DFT results

Calculations on an added B atom (bonded to 1 O at 1.33 Å and 2 Ge at 2.07 to 2.08 Å; 0.9 Å into the Si0.75Ge0.25 from the Si0.75Ge0.25/SiO2 interface at the channel's lower face) at a Si dangling bond (backed by two Ge and one O) with B in place of the Si (charge 0; 0.9 Å into the Si0.75Ge0.25 from the Si0.75Ge0.25/SiO2 interface at the channel's lower face) in a stack of HfO2/SiO2 on Si0.75Ge0.25(001) strained to Si with hybrid DFT (HSE06) (remark: one small model of the interface; the alloy is an ordered stand-in) yield an intrinsic-atomic-orbital (IAO) charge of B (ground state) of 0.08 e.